1. gaseous MoClBr2, name: dibromochloromolybdenum: ωB97M-V without VV10//ωB97X-D3(BJ) μ 0.10 D